Calculated properties

r2SCAN+rVV10 gives the reaction Mo(NtBu)2(NMe2)2 → C12H29MoN4* + H* (by C-H scission; Mo(NtBu)2(NMe2)2 = bis(tert-butylimido)bis(dimethylamido)molybdenum) on bare tungsten(110) (1.48 nm² cell) (remark: not checked against measurements) a reaction energy (from the separated reactants to the adsorbed products, with the surface annealed) of -6.60 eV.